Computed values

a-InGaZnO₄ (low density, 4.75 g/cc), O atom (bonded to 2 In and 1 Zn; 2.41 Å from the defect) at an O vacancy holding two H (charge +2; as one H on metal and a hydroxyl; the missing O was bonded to 2 In and 1 Ga; nearest metals Ga at 1.7 Å, In at 2.0 Å, In at 2.3 Å, In at 3.6 Å and Zn at 4.6 Å); LAK on r²SCAN geometries (remark: such values missed their lab check; a learned potential made the glass); quadrupole coupling C_Q of ¹⁷O: 6.36 MHz
a-SiO₂ (4.1 F/nm²), reacted acetone (inserted into a surface Si-O bond), coverage 0.69 per nm²; r²SCAN on r²SCAN+rVV10 geometries (remark: one small patch, and a learned potential made the glass; the surface is metastable, as it has a lower form; other products may be lower); shift of the vacuum level by the adsorbate (relative to the adsorbate-free surface): -0.36 eV